Within r2SCAN+rVV10, TlSe-type TlS is found to have an average self-force constant of Tl of 74 N/m and an average self-force constant of S of 83 N/m.
Within r2SCAN meta-GGA, Ti3Nb2C4 in C2/m is found to have an average self-force constant of Ti of 269 N/m, an average self-force constant of Nb of 295 N/m and an average self-force constant of C of 253 N/m.
SrCaSn2O6 in Pmn21 was studied in r2SCAN meta-GGA, where its average self-force constant of Sr equals 136 N/m, its average self-force constant of Ca equals 110 N/m, its average self-force constant of Sn equals 424 N/m and its average self-force constant of O equals 187 N/m.
Within r2SCAN meta-GGA, Ti2ZnC in P63/mmc is found to have an average self-force constant of Ti of 232 N/m, an average self-force constant of Zn of 50 N/m and an average self-force constant of C of 261 N/m.
Within r2SCAN+U, TaVO4 in C2/m is found to have an average self-force constant of Ta of 586 N/m, an average self-force constant of V of 303 N/m and an average self-force constant of O of 242 N/m.
Within r2SCAN+rVV10, Pd2Te3 in P-3m1 is found to have an average self-force constant of Pd of 107 N/m and an average self-force constant of Te of 89 N/m.
Within r2SCAN+rVV10, 2H-SnS2 in P-3m1 is found to have an average self-force constant of Sn of 181 N/m and an average self-force constant of S of 127 N/m.
Within r2SCAN+rVV10, K5Te3 in I4/m is found to have an average self-force constant of K of 27 N/m and an average self-force constant of Te of 48 N/m.
Within r2SCAN+rVV10, Cu2CdGeTe4 in I-42m is found to have an average self-force constant of Cu of 71 N/m, an average self-force constant of Cd of 76 N/m, an average self-force constant of Ge of 152 N/m and an average self-force constant of Te of 124 N/m.
Within r2SCAN+rVV10, TlFeSe2 in C2/m is found to have an average self-force constant of Tl of 20 N/m, an average self-force constant of Fe of 178 N/m and an average self-force constant of Se of 104 N/m.
MgAl2Te4 in I-4 was studied in r2SCAN+rVV10, where its average self-force constant of Mg equals 79 N/m, its average self-force constant of Al equals 137 N/m and its average self-force constant of Te equals 107 N/m.
Within r2SCAN+rVV10, Cd4ZnSe5 in R3m is found to have an average self-force constant of Cd of 96 N/m, an average self-force constant of Zn of 77 N/m and an average self-force constant of Se of 121 N/m.
C14 Laves phase NbCo2 was studied in r2SCAN meta-GGA, where its average self-force constant of Nb equals 118 N/m and its average self-force constant of Co equals 146 N/m.
Within r2SCAN meta-GGA, NaPO3NH3 in P63 is found to have an average self-force constant of Na of 53 N/m, an average self-force constant of P of 1032 N/m, an average self-force constant of O of 343 N/m, an average self-force constant of N of 852 N/m and an average self-force constant of H of 237 N/m.
Within r2SCAN meta-GGA, NiSi2 in Fm-3m is found to have an average self-force constant of Ni of 201 N/m and an average self-force constant of Si of 171 N/m.
Within r2SCAN meta-GGA, SrSi2O5 in Cmce is found to have an average self-force constant of Sr of 124 N/m, an average self-force constant of Si of 590 N/m and an average self-force constant of O of 320 N/m.